Calculated properties

| Compound | Symmetry | System | Method | Remark | Result |
|---|---|---|---|---|---|
| NiSi(010) without adsorbates, in the Pnma convention that takes b as the shortest axis | - | MoOCl4 adsorbed, 1.13 nm² cell | r²SCAN+rVV10 | the slab has a lower form | change in surface dipole moment per simulation cell upon adsorption (positive when its positive end faces outward) -0.30 e Å; work function change upon adsorption 0.48 eV; zero-point correction to the adsorption energy, ΔE_ZPE 0.03 eV; harmonic adsorption entropy at 250 °C and 1 bar -189 J/(mol K) |
| pristine (0001) face of the α polymorph of Al₂O₃ | - | ordered monolayer of the thiol C2H6S (R-SH → RS* + H*, R = ethyl, H* on a surface anion) | optB88-vdW on rev-vdW-DF2 geometries | this kind of calculation missed its lab check | packing density with the lowest energy per molecule among 2.56, 3.41 and 5.11 2.56 molecules/nm² |
| wz-AlN:Be,Si with 25% Be and 25% Si as percentages of all cation sites | - | stress-free, one quasi-random Al24Be12Si12N48 cell | DFT (LDA) | not checked against measurements | lattice parameter a 2.982 Å; c-axis lattice parameter 4.795 Å |
| gaseous YCp2(OMe) | - | - | PBE0-D3(BJ) | - | min. d(Y-C) (central atom–ligand) 2.634 Å; longest Y–C distance from central atom to ligand 2.665 Å; d_Y-O (central atom-ligand bond) 2.014 Å; q_IAO of the central Y 1.31 e; q(Y) of the central atom from Bader analysis 2.04 e |
| one Y atom on free-standing monolayer 1T-SnS2 with two S vacancies, one in each face and as close as they can be | - | - | rev-vdW-DF2 on r²SCAN+rVV10 geometries | the same calculation in r2SCAN+rVV10 missed its lab check | binding strength at the deepest site, measured from the isolated atom (positive if bound) 7.77 eV; ETS (through-sheet penetration, free atom = 0) -5.15 eV; energy at the global minimum site vs. adatom on the pristine sheet -1.75 eV; ETS for penetration vs. adatom on the pristine sheet 0.87 eV |
| Sn_2 cluster on low-cristobalite SiO₂(101) with 4.9 single silanol groups per square nanometre | - | unreacted with the surface | HSE06+D3(BJ)//r²SCAN+rVV10 | the same calculation in r2SCAN+rVV10 missed its lab check | energy of the heaped or upright form less the flat-lying form 0.17 eV |
| MoO₂(NH)* rearrangement to MoO(OH)N* over Mo/N-terminated β-Mo₂N(001) | - | - | r²SCAN+rVV10//rev-vdW-DF2 | this method puts whole depositions too far uphill | reaction energy for separately adsorbed reactants and products 0.42 eV |
| InGaZnO₄ quenched into the amorphous state at 270 K ps⁻¹ | - | Zn atom (neighbours O at 1.94, 2.00, 2.06 and 2.20 Å; nearest metal Zn at 3.11 Å; 2.09 Å from the defect) at an O vacancy (charge +1; the missing O was bonded to 2 In and 2 Zn; nearest metals Zn at 1.8 Å, In at 2.0 Å, Zn at 2.1 Å, In at 2.4 Å and Ga at 3.4 Å) | LAK on r²SCAN geometries | not checked against measurements; a learned potential made the glass; it may ionize in a larger cell; the isotropic part lacks core polarization; this form is never the stable one in HSE06 | isotropic part of the ⁶⁷Zn hyperfine interaction 56.1 MHz; ⁶⁷Zn hyperfine coupling Axx (smallest-magnitude principal value) 52.7 MHz; ⁶⁷Zn hyperfine coupling Ayy (intermediate-magnitude principal value) 53.9 MHz; principal value of A(⁶⁷Zn) with the largest magnitude 61.6 MHz |
| Sn-substituted perovskite BaTiO₃ (4 Sn on Ti sites per 8 formula units) | - | one quasi-random cell, stress-free, space group Cc, pseudocubic axes a ≤ b ≤ c | r²SCAN+rVV10 | not checked against measurements; includes local shifts around the defects | polar displacement parallel to a averaged over titanium sites 0.062 Å; average Ti polar off-centering along b 0.073 Å; mean Ti polar displacement ⟨uc⟩ 0.073 Å; ionic polarization P_ion (nominal charges) 8.8 μC/cm² |
| H-covered Si(001)-2×1 with rebonded SB steps | - | reaction AsH3(g) + H* → AsH2* + H2(g) (exchange with a surface group; the two bonds swap partners) at a surface Si atom that is rebonded to a step, 4.73 nm² cell | transition-state theory on r²SCAN+rVV10 | not checked against measurements; a lower path may exist | base-10 logarithm of the per-site rate (s⁻¹, per free site) of barrier crossing from the gas at 1 Torr and 400 °C -10.9; base-10 logarithm of the per-site rate (s⁻¹, per free site) of barrier crossing from the gas at 1 Torr and 600 °C -7.7; base-10 logarithm of the per-site rate (s⁻¹, per free site) of barrier crossing from the gas at 1 Torr and 800 °C -5.6; base-10 logarithm of the per-site rate (s⁻¹, per free site) of barrier crossing from the gas at 1 Torr and 1000 °C -4.1; common logarithm of the rate constant in s⁻¹ for the adsorbed reactant to cross the barrier at 400 °C -3.3 |
| H-saturated Ge(100)-2×1 (two H per dimer, one on each Ge) | - | band of the skeletal bend at Ge bonded to three Ge and N (mixed with the torsion of CH3 bonded to N; motion of the slab's own bonds; one mode per cell) at the reacting site after the step Ge-H* + SiMe3(NMe2) → Ge-NMe2* + SiHMe3, 1.3 nm² cell | DFT-PBEsol | the product may have lower forms | harmonic frequency 288 1/cm |
| wurtzite AlN with La on 16.7% of the cation sites | - | stress-free, one quasi-random Al40La8N48 cell | DFT-HSE06 | not checked against measurements | lattice parameter a 3.248 Å; c-axis lattice parameter 5.183 Å |
| pristine ruthenium (0001) substrate | - | N atom (bonded to 2 C and Si) of intact adsorbed SiH3(NiPr2), coverage 0.99 per nm² | r²SCAN+rVV10 | at best metastable, as a reacted form is lower | shortest N-C bond distance 1.44 Å; max. N-C bond distance 1.48 Å; d_N-Si 1.74 Å; height above the topmost non-hydrogen atom of the adsorbate-free surface 3.8 Å |
| gas-phase reaction InMe3 + H2S → InMe2(SH) + CH4 | - | - | transition-state theory on PBE0-D3(BJ) | not checked against measurements; the barrier from the reactants' complex may be much higher | log10(k_obs/s⁻¹) under pseudo-first-order conditions, 100 Pa co-reactant, 200 °C -0.3; log10(k_obs/s⁻¹) under pseudo-first-order conditions, 100 Pa co-reactant, 300 °C 0.2; log10(k_obs/s⁻¹) under pseudo-first-order conditions, 100 Pa co-reactant, 400 °C 0.6 |
| reaction MoCl5(g) + 9 SiH3Cl(g) → MoSi2(s) + 7 SiCl2(g) + 27/2 H2(g) | - | - | ωB97M(2) with measured sublimation enthalpies and rev-vdW-DF2's formation energy of the solid | the same calculation in ωB97M-V missed its lab check | reaction enthalpy at 298 K 4.02 eV |
| pristine (110) facet of Ta | - | ordered monolayer of the carboxylic acid C9H18O2 (R-COOH → RCOO* + ½ H2, R = octyl), 4.35 molecules per nm², 1 per cell | rev-vdW-DF2 | this kind of calculation missed its lab check; a carboxylate has bent over, and binds through its carbon too | adlayer thickness from the outermost atom of the uncoated surface to that of the adsorbates, disregarding hydrogen 9.9 Å |
| gaseous Ru(CNMe)⁻ | - | doublet, anion of: (methyl isocyanide)ruthenium | ωB97X-D3(BJ) | - | ruthenium–carbon distance (centre to ligand) 1.737 Å |
| complexation equilibrium [Cu(H₂O)₆]²⁺ + CN⁻ ⇌ [Cu(CN)(H₂O)₄]⁺ + 2 H₂O in water | - | ligand, in any protonation state: cyanide | ωB97M-V/C-PCM//B3LYP-D4 with no outer waters | the same calculation in ωB97M-V/SMD missed its lab check | base-10 logarithm of the binding constant K at 25 °C 14.1 |
| dissociative electron capture by gaseous RhCl₂Br to give RhCl₂ + Br⁻ | - | - | CCSD(T)//ωB97X-D3(BJ) | not checked against measurements; a ground state's spin is unsure | thermodynamic threshold energy at 0 K -1.61 eV |
| gas-phase dissociation Ru(iPrCp)2⁺ → Ru(iPrCp)⁺ + iPrCp | - | - | ωB97M-V//ωB97X-D3(BJ) | not checked against measurements | dissociation energy at 0 K 4.59 eV |
| Si–Zr pair (neutral atoms, isolated) | - | lowest electronic state found, positive if the Zr end is positive | scalar-relativistic r²SCAN | - | electric dipole moment at an internuclear distance of 0.2 Å -0.52 D; electric dipole moment at an internuclear distance of 0.25 Å -0.61 D; electric dipole moment at an internuclear distance of 0.3 Å -0.22 D; electric dipole moment at an internuclear distance of 0.35 Å 0.69 D; electric dipole moment at an internuclear distance of 0.4 Å 1.63 D; electric dipole moment at an internuclear distance of 0.45 Å 2.20 D |
| surface reaction CH₃CH* + O* ⟶ CH₃C* + OH* on the Rh(211) slab | - | - | harmonic transition-state theory on RPBE//rev-vdW-DF2 | - | lg(kf/s⁻¹) at 200 °C, site-normalised, unit coverages -1.4; lg(kf/s⁻¹) at 300 °C, site-normalised, unit coverages 1.1; lg(kf/s⁻¹) at 400 °C, site-normalised, unit coverages 2.9; common logarithm of the rate constant of the back reaction in s⁻¹ per site, at 300 °C and unit coverages -4.1 |
| thermal ALD of IrSi on Si-terminated IrSi(011) (b < a < c setting) using Ir(acac)3 followed by SiH₃CH₃ | - | doses: 10 Pa for 2 s then 100 Pa for 10 s, with 5 s purges, acac: acetylacetonate | a mean-field microkinetic model on rev-vdW-DF2 (worse than guessing on published processes) | this model missed its lab check; growth from the precursor alone may be false; the model has no sink for the precursor's carbon, so any that stays limits growth; no growth of IrSi, with solid C favoured; that may be false, as this functional puts deposition too far uphill | net Ir deposition per ALD cycle at 100 °C 0.00 atoms/nm²; net Si deposition per ALD cycle at 100 °C 0.00 atoms/nm² |
| regular Si-Si bond with added 2 H near the interface of SiO2 on Si(001) | - | 0.2 Å into the amorphous SiO2 from interface 2 | DFT-HSE06 | one site in one model; one charge is only metastable; the passivant doesn't stay bonded at the defect; this method missed its lab check | +2/0 CTL with respect to the VBM of Si -0.54 eV |
| amorphous In-Zn oxide (In:Zn = 1:3) | - | Zn atom (neighbours O at 1.90, 1.93 and 1.96 Å; nearest metal Zn at 2.83 Å; 2.27 Å from the defect) at an O vacancy (charge +2; the missing O was bonded to 1 In and 3 Zn; nearest metals Zn at 2.1 Å, In at 2.2 Å, Zn at 2.3 Å, Zn at 2.4 Å and In at 3.4 Å) | DFT-r2SCAN | such values missed their lab check; a learned potential made the glass; includes a lasting rearrangement of the glass | ⁶⁷Zn quadrupole coupling constant (C_Q) 48.8 MHz; asymmetry parameter of the nuclear quadrupole interaction 0.19 |
| the reaction AlH2* → AlH* + H* on W(110) | - | - | rev-vdW-DF2 | this method puts whole depositions too far uphill | reaction energy for separately adsorbed reactants and products -0.17 eV |
| indium at the Σ9 (114)[11̄0] symmetric tilt grain boundary in bcc molybdenum | - | substituting for Mo 1.5 Å from the boundary plane, one solute atom per 0.84 nm² | DFT-r2SCAN | this method missed its lab check | solute segregation energy, referenced to a substitutional site in bulk Mo (negative values favour segregation) -0.16 eV |
| wurtzite AlN | P63mc | P on Al's site, charge -3, spin 1/2, about C1 symmetry, nucleus: Al with 4 N at 1.86 to 1.96 Å and 1 P at 2.43 Å, 2.43 Å from the atom with the most spin | DD-PBE0 on HSE06 geometries | this charge is never the stable one | ²⁷Al nuclear quadrupole coupling constant (NQCC) -5.61 MHz; integrated spin magnetization in the atom's Voronoi volume 0.080 electrons |
| non-crystalline HfO₂ with 6.7 surface OH groups per square nanometer | - | reaction O-H* + Ru(EtCp)2 → O-Ru(EtCp)* + EtCpH (Ru(EtCp)2 = bis(ethylcyclopentadienyl)ruthenium) at a full inhibitor layer of trimethoxy(propyl)silane (bound by Si(nPr)(OMe)3 + H* → SiC5H13O2* + CH4O; 2.5 per nm²), less one molecule per cell,, 1.19 nm² cell, gas at 10 Pa | transition-state theory on optB88-vdW//r²SCAN+rVV10 | not checked against measurements; a surface atom is drawn up, over an unknown barrier; an unconfirmed saddle; one patch of a glass that a learned potential made; the separated products may be too high; with estimated vibrations | log10(net TOF / s⁻¹) at 150 °C, without competing reactions -26.9; log10(net TOF / s⁻¹) at 250 °C, without competing reactions -20.9; log10(net TOF / s⁻¹) at 350 °C, without competing reactions -17.1 |
| amorphous Ga-Zn oxide (Ga:Zn = 1:2) | - | Ga atom (neighbours O at 1.85, 1.85, 1.85 and 1.87 Å; nearest metal Ga at 2.73 Å; 4.3 Å from the defect) at an O vacancy (charge +1; the missing O was bonded to 1 Ga and 3 Zn; nearest metals Ga at 2.0 Å, Zn at 2.2 Å, Zn at 2.3 Å, Zn at 2.7 Å and Zn at 3.3 Å) | DFT-r2SCAN | not checked against measurements; a learned potential made the glass; this method's Ga and In couplings were 30 to 70% too small in two measured radicals; the isotropic part lacks core polarization; this form is never the stable one in HSE06 | a_iso for ⁶⁹Ga 53.7 MHz; smallest-magnitude principal value of the ⁶⁹Ga hyperfine tensor 52.5 MHz; intermediate-magnitude principal value of the ⁶⁹Ga hyperfine tensor 54.0 MHz; principal ⁶⁹Ga hyperfine coupling constant of largest magnitude 54.7 MHz |
| non-defect O atom near the interface of a-InGaZnO₄ with an a-Al₂O₃ overlayer | - | 5.1 Å into the amorphous Al2O3 from interface 2, total charge +1, reaction: O-H → H on another O, sought towards the channel's middle | DFT-r2SCAN | one path at one site in one model; only H's modes are counted, with one too many at the saddle; not checked against measurements | vibrational zero-point term in the forward activation barrier for ¹H -0.103 eV; zero-point energy contribution to the forward reaction barrier for deuterium -0.073 eV; ΔZPE of the reverse barrier with hydrogen -0.084 eV; ΔZPE‡_rev (D) -0.059 eV; zero-point energy correction to the reaction energy, with hydrogen -0.019 eV; ZPE(final state) − ZPE(initial state), D isotope -0.014 eV |
| adsorbate-free β-Si₃N₄(0001) | - | surface Si atom (bonded to 3 N, and to C of the adsorbate; 0.1 Å below the adsorbate-free surface's top heavy atom) beside reacted SiMe3Cl (split into C3H8Si (on N and Si), H (on N) and Cl (on Si)), coverage 0.67 per nm² | HSE06 ΔSCF on r²SCAN+rVV10 geometries | its lab check passed, but had no case like this; the surface is metastable, as it has a lower form; other products may be lower | binding energy Eb of the silicon 2p3/2 level with respect to the vacuum level of the surface without adsorbates (calibrated to one measured line) 106.11 eV; ΔBE(Si 2p3/2) vs. the substrate peak -0.70 eV |